Computed values

1. intermetallic Pd4Zn3 in R-3: r²SCAN Pd 4d PDOS per atom integrated over occupied states 9.6, occupied Pd 4d band center relative to the Fermi level -3.16 eV, Zn 3d PDOS per atom integrated over occupied states 10, occupied Zn 3d band center relative to the Fermi level -7.44 eV
2. MnFe3Co4 in Im-3m: r²SCAN Mn 3d PDOS per atom integrated over occupied states 5.8, occupied Mn 3d band center relative to the Fermi level -2.28 eV, Fe 3d PDOS per atom integrated over occupied states 6.6, occupied Fe 3d band center relative to the Fermi level -3.25 eV, Co 3d PDOS per atom integrated over occupied states 7.8, occupied Co 3d band center relative to the Fermi level -2.52 eV